Calculated properties

We ran r2SCAN on LaNi6Ge4 (space group P-6m2) and found that its Drude plasma frequency is 3.21 eV, its v_F,rms is 3.10 ×10⁵ m/s, its ρ_0 × λ is 16.3 ×10⁻¹⁶ Ω m², its smallest intraband plasma frequency is 2.86 eV, its Drude plasma energy (maximum over directions) is 3.81 eV and its resistivity scaling figure of merit ρλ for the best axis is 11.0 ×10⁻¹⁶ Ω m². When GaMg₅Ca₆ (space group Immm, #71) is calculated with r2SCAN, the Drude plasma frequency is 4.25 eV, the v_F,rms is 5.60 ×10⁵ m/s, the ρ_0 × λ is 16.3 ×10⁻¹⁶ Ω m², the smallest intraband plasma frequency is 3.99 eV, the Drude plasma energy (maximum over directions) is 4.38 eV and the resistivity scaling figure of merit ρλ for the best axis is 15.7 ×10⁻¹⁶ Ω m². We ran r2SCAN+rVV10 on CrLaC (space group P4/nmm, #129) and found that its Drude plasma frequency is 3.58 eV, its v_F,rms is 3.57 ×10⁵ m/s, its ρ_0 × λ is 14.5 ×10⁻¹⁶ Ω m², its smallest intraband plasma frequency is 1.95 eV, its Drude plasma energy (maximum over directions) is 4.16 eV and its resistivity scaling figure of merit ρλ for the best axis is 10.9 ×10⁻¹⁶ Ω m². When Al₂Cu₂Zr (space group P4/nmm, #129) is calculated with r2SCAN, the Drude plasma frequency is 4.77 eV, the v_F,rms is 5.51 ×10⁵ m/s, the ρ_0 × λ is 12.8 ×10⁻¹⁶ Ω m², the smallest intraband plasma frequency is 4.32 eV, the Drude plasma energy (maximum over directions) is 4.98 eV and the resistivity scaling figure of merit ρλ for the best axis is 12.3 ×10⁻¹⁶ Ω m².